{"formula": "pristine (100) surface of TiN", "case": "reaction LaCp3 → La(C5H5)2* + C5H5* (LaCp3 = tris(cyclopentadienyl)lanthanum) at a full inhibitor layer of butanethiol (bound by BuSH → C4H9S* + ½ H2; 5.6 per nm²), less one molecule per cell,, 1.78 nm² surface unit cell", "xc": "r2SCAN+rVV10", "remark": "not checked against measurements; from a constrained structure, not a true saddle; the reference layer relaxed to a lower form", "transition-state level, with the zero of energy at the separated reactants [eV]": 4.82, "activation barrier relative to the adsorbed state [eV]": 5.65, "ETS(inhibited) − ETS(uninhibited), each at its best site [eV]": 5.59}